Computed values

crystal	symmetry	system	method	average nearest-neighbor distance around Mn (CN = 12) [Å]
MnFeCo$_2$Pd$_2$Ni$_2$	Pmmm	2/2 SL	DFT-PBEsol	2.568